Computed values

- bare (001) surface of C54-TiSi₂, surface Ti atom (bonded to 8 Si, and to Cl of the adsorbate; 0.1 Å above the adsorbate-free surface's top heavy atom; one of 2 alike) beside intact adsorbed ZrCl4, adsorbed at a surface density of 0.64 × 10¹⁴ per cm²: r2SCAN+rVV10 (remark: the thin slab distorts; the surface is metastable, as it has a lower form; partly dissociated, with a bond stretched by over 18%) shortest bond length Ti-Si 2.60 Å, longest bond length Ti-Si 2.85 Å, bond length Ti-Cl (to the adsorbate) 2.64 Å